First-principles data

## MgAg$_{6}$Ga$_{4}$ [No. 187]
r2SCAN results
Ag 4d PDOS at E$_{F}$ (states/eV/Ag atom): 0.063
Ga 4s PDOS at E$_{F}$ (states/eV/Ga atom): 0.087
Ga 4p PDOS at E$_{F}$ (states/eV/Ga atom): 0.47

## Lu$_{2}$Cu$_{2}$O$_{2}$SeS [No. 99]
r2SCAN results
electron density-of-states effective mass: 0.29 m0
conduction band effective density of states N$_{c}$ at 300 K: 4e+18 cm⁻³
energy of the next conduction band above the lowest one: 0.69 eV
valence-band hole effective mass: 0.96 m0
density-of-states mass m$_{d}$* for holes: 3.2 m0
valence band effective density of states N$_{v}$ at 300 K: 1.4e+20 cm⁻³

## MgAl2(PO4)3 [Cc]
r2SCAN results
Al 3p PDOS per atom integrated over occupied states: 0.7
occupied Al 3p band centre relative to E$_{F}$: -4.63 eV
P 3p PDOS per atom integrated over occupied states: 1.0
occupied P 3p band centre relative to E$_{F}$: -5.07 eV
O 2p PDOS per atom integrated over occupied states: 5.1
occupied O 2p band centre relative to E$_{F}$: -2.74 eV

## LaZn2Sb2 [P-3m1]
r2SCAN+rVV10 results
absorption cross section per unit volume of a small sphere in water from 400 to 700 nm: 13 μm²/μm³
absorption cross section per unit volume of a small sphere in water from 700 to 1350 nm: 6.5 μm²/μm³